DFT results

Crystal  System  Theory  Remark  Initial-state chemical shift of the In 1s binding energy from its mean in the defect-free film [eV]  Initial-state indium 1s core-electron binding energy minus that of the same atom without the defect [eV]
amorphous In-Ga-Zn-O (In:Ga:Zn = 10:1:1)  In atom (bonded to 5 O; 2.85 Å from the defect) at an O vacancy holding two H (charge +2; as one H on metal and a hydroxyl; the missing O was bonded to 2 In, 1 Ga and 1 Zn; nearest metals In at 2.1 Å, Zn at 2.2 Å, In at 2.2 Å, Ga at 2.4 Å and Ga at 3.7 Å)  DFT-r2SCAN  not checked against measurements; a learned potential made the glass; without the cell's charged background, about 0.2 eV higher per unit of positive charge; with the core hole its sign may differ  0.22  0.27
amorphous In-Ga-Zn oxide (In:Ga:Zn = 1:3:2)  In atom (bonded to 6 O; 2.43 Å from the defect) at an O vacancy (charge 0; the missing O was bonded to 1 In and 3 Ga; nearest metals Ga at 1.4 Å, Ga at 1.5 Å, Ga at 2.4 Å, In at 2.4 Å and Ga at 3.2 Å)  DFT-r2SCAN  not checked against measurements; a learned potential made the glass; with the core hole its sign may differ  0.21  0.07
amorphous In-Ga-Zn oxide (In:Ga:Zn = 2:1:1)  In atom (bonded to 5 O; to 6 O without the defect; 3.39 Å from the defect) at an O vacancy (charge 0; the missing O was bonded to 3 In and 1 Ga; nearest metals In at 1.8 Å, Ga at 1.9 Å, In at 2.6 Å, In at 3.4 Å and In at 3.6 Å)  DFT-r2SCAN  not checked against measurements; a learned potential made the glass; with the core hole its sign may differ  0.10  0.34
InGaZnO4 with an amorphous structure  In atom (neighbours O at 2.09, 2.09, 2.15, 2.17 and 2.23 Å; nearest metal Ga at 3.20 Å; 2.42 Å from the defect) at interstitial H (charge +1; as a hydroxyl; nearest metals In at 2.4 Å, In at 2.6 Å, Ga at 2.9 Å, In at 3.0 Å and Ga at 3.1 Å)  DFT-r2SCAN  not checked against measurements; a learned potential made the glass; without the cell's charged background, about 0.2 eV higher per unit of positive charge; with the core hole its sign may differ  0.54  0.44
amorphous In-Ga-Zn oxide (In:Ga:Zn = 3:1:2)  In atom (bonded to 5 O and 1 H; to 6 O without the defect; 2.35 Å from the defect) at an O vacancy holding one H (charge -1; as H on metal; the missing O was bonded to 2 In and 1 Ga; nearest metals Ga at 1.8 Å, In at 2.2 Å, In at 2.4 Å, Ga at 3.4 Å and Zn at 3.5 Å)  DFT-r2SCAN  not checked against measurements; a learned potential made the glass; it may ionize in a larger cell; metals trap two of the electrons, and in HSE06 such forms are almost never as stable as charge +1; without the cell's charged background, about 0.2 eV higher per unit of positive charge; with the core hole its sign may differ  -0.26  0.17
amorphous InZnO_x (In/Zn = 2/1)  In atom (bonded to 5 O; 2.60 Å from the defect) at interstitial H (charge -1; as a hydroxyl; nearest metals Zn at 2.5 Å, Zn at 2.6 Å, In at 2.6 Å, In at 2.6 Å and In at 2.8 Å)  DFT-r2SCAN  not checked against measurements; a learned potential made the glass; it may ionize in a larger cell; metals trap two of the electrons, and in HSE06 such forms are almost never as stable as charge +1; includes a lasting rearrangement of the glass; without the cell's charged background, about 0.2 eV higher per unit of positive charge; with the core hole its sign may differ  -0.03  0.07
amorphous In-Ga-Zn-O (In:Ga:Zn = 4:1:1)  In atom (bonded to 5 O; 3.73 Å from the defect) at interstitial H (charge -1; as H on metal; nearest metals Zn at 1.6 Å, In at 1.8 Å, In at 3.0 Å, Ga at 3.2 Å and In at 3.2 Å)  DFT-r2SCAN  not checked against measurements; a learned potential made the glass; usually not the lowest form at this charge; without the cell's charged background, about 0.2 eV higher per unit of positive charge; with the core hole its sign may differ  0.12  0.04
amorphous In-Ga-Zn-O (In:Ga:Zn = 4:2:3)  In atom (bonded to 6 O; 3.64 Å from the defect) at interstitial H (charge -1; as H on metal; nearest metals In at 1.8 Å, In at 2.0 Å, Ga at 2.8 Å, Zn at 3.3 Å and Zn at 3.4 Å)  DFT-r2SCAN  not checked against measurements; a learned potential made the glass; usually not the lowest form at this charge; includes a lasting rearrangement of the glass; without the cell's charged background, about 0.2 eV higher per unit of positive charge; with the core hole its sign may differ  0.49  0.19
In2O3 with an amorphous structure  In atom (bonded to 5 O; 3.95 Å from the defect) at an O vacancy holding one H (charge +1; as H on metal; the missing O was bonded to 3 In; nearest metals In at 2.1 Å, In at 2.3 Å, In at 3.1 Å, In at 3.7 Å and In at 3.9 Å)  DFT-r2SCAN  not checked against measurements; a learned potential made the glass; includes a lasting rearrangement of the glass; without the cell's charged background, about 0.2 eV higher per unit of positive charge; with the core hole its sign may differ  0.32  0.07
amorphous InGaO_x (In/Ga = 1/1)  In atom (bonded to 6 O; 2.46 Å from the defect) at an O vacancy (charge 0; the missing O was bonded to 1 In and 2 Ga; nearest metals Ga at 1.7 Å, Ga at 1.7 Å, In at 2.5 Å, In at 2.9 Å and Ga at 3.2 Å)  DFT-r2SCAN  not checked against measurements; a learned potential made the glass; with the core hole its sign may differ  -0.06  -0.23
amorphous In-Ga-Zn-O (In:Ga:Zn = 3:1:1)  In atom (bonded to 6 O; 3.26 Å from the defect) at interstitial H (charge -1; as H on metal; nearest metals Ga at 1.7 Å, In at 1.8 Å, Zn at 2.7 Å, In at 3.2 Å and In at 3.3 Å)  DFT-r2SCAN  not checked against measurements; a learned potential made the glass; usually not the lowest form at this charge; without the cell's charged background, about 0.2 eV higher per unit of positive charge; with the core hole its sign may differ  -0.16  -0.13
amorphous In-Zn oxide (In:Zn = 1:5)  In atom (bonded to 5 O; 3.84 Å from the defect) at an O vacancy holding one H (charge +1; as H on metal; the missing O was bonded to 1 In and 3 Zn; nearest metals Zn at 1.9 Å, Zn at 2.0 Å, In at 2.4 Å, Zn at 2.8 Å and Zn at 3.1 Å)  DFT-r2SCAN  not checked against measurements; a learned potential made the glass; without the cell's charged background, about 0.2 eV higher per unit of positive charge; with the core hole its sign may differ  0.60  0.02
amorphous In-Ga-Zn-O (In:Ga:Zn = 2:2:1)  In atom (bonded to 5 O; 3.52 Å from the defect) at interstitial H (charge +1; as a hydroxyl; nearest metals Ga at 2.4 Å, Zn at 2.5 Å, Ga at 2.5 Å, Ga at 2.8 Å and In at 2.9 Å)  DFT-r2SCAN  not checked against measurements; a learned potential made the glass; includes a lasting rearrangement of the glass; without the cell's charged background, about 0.2 eV higher per unit of positive charge; with the core hole its sign may differ  0.19  -0.19
amorphous In-Ga-Zn-O (In:Ga:Zn = 3:2:1)  In atom (bonded to 5 O; 3.19 Å from the defect) at interstitial H (charge -1; as H on metal; nearest metals In at 1.9 Å, In at 1.9 Å, Zn at 2.7 Å, In at 3.2 Å and In at 3.3 Å)  DFT-r2SCAN  not checked against measurements; a learned potential made the glass; usually not the lowest form at this charge; without the cell's charged background, about 0.2 eV higher per unit of positive charge; with the core hole its sign may differ  -0.21  -0.09
amorphous In-Ga-Zn oxide (In:Ga:Zn = 2:1:2)  In atom (bonded to 6 O; 3.60 Å from the defect) at an O vacancy holding one H (charge -1; as H on metal; the missing O was bonded to 1 In, 1 Ga and 1 Zn; nearest metals Ga at 1.8 Å, Zn at 2.0 Å, In at 2.5 Å, Zn at 3.0 Å and Zn at 3.3 Å)  DFT-r2SCAN  not checked against measurements; a learned potential made the glass; it may ionize in a larger cell; metals trap two of the electrons, and in HSE06 such forms are almost never as stable as charge +1; includes a lasting rearrangement of the glass; without the cell's charged background, about 0.2 eV higher per unit of positive charge; with the core hole its sign may differ  -0.15  -0.06
amorphous In-Ga-Zn-O (In:Ga:Zn = 2:3:1)  In atom (bonded to 5 O; 3.41 Å from the defect) at interstitial H (charge +1; as a hydroxyl; nearest metals Ga at 2.4 Å, Zn at 2.8 Å, In at 2.8 Å, In at 3.4 Å and In at 3.5 Å)  DFT-r2SCAN  not checked against measurements; a learned potential made the glass; without the cell's charged background, about 0.2 eV higher per unit of positive charge; with the core hole its sign may differ  0.03  0.03